According to optB88-vdW//rev-vdW-DF2, *CH₃CHCH₂ → *CH₂CHCH₂ + *H over Rh(100) (remark: not checked against measurements) has a reaction energy (each species adsorbed separately) of -0.34 eV.
According to r²SCAN+rVV10, the reaction Ge-Se + HF → Ge-F + H-Se of one molecule with one Ge-Se bond in amorphous GeSe (at one 2.4 Å bond picked for a low product, with the attacked Ge bonded to 4 Se, and the leaving Se to 2 Ge at an angle of 94° to the bond) (remark: this method missed its lab check on reaction energies; a learned potential made the glass) has a reaction energy (from the free gas and the empty glass, negative if favourable) of -0.28 eV.
According to rev-vdW-DF2, the reaction Ni(Me-amd)2* + O* → Ni(Me-amd)* + CH3NC(CH3)(O)NCH3* on Ni(111) (Me-amd: N,N'-dimethylacetamidinate) (remark: this method puts whole depositions too far uphill) has a reaction energy (each species adsorbed separately) of 1.55 eV.
According to r²SCAN+rVV10, the reaction Ti(NMe2)3* → Ti(NMe2)2* + NMe2* (further dissociation; following Ti(NMe2)4 → Ti(NMe2)3* + NMe2*; the grafted Ti is bonded to three Al of the surface) on bare Al(111) (1.10 nm² cell) (remark: not checked against measurements; a structure isn't fully relaxed) has a reaction energy of 0.81 eV.